Calculated properties

[B3LYP-D4/C-PCM with no outer waters] aqueous [Pb(C3H4N2)2(H2O)4]²⁺ ion, distorted pentagonal pyramidal, singlet, ligand bound by 2 ring N, protonated at ring N ×2; ligand, in any protonation state: pyrazole: shortest bond length from Pb to the ligand's ring N = 2.467 Å, longest bond length from Pb to the ligand's ring N = 2.566 Å, shortest Pb–OH2 bond length = 2.669 angstrom, longest Pb–water bond distance = 2.850 angstrom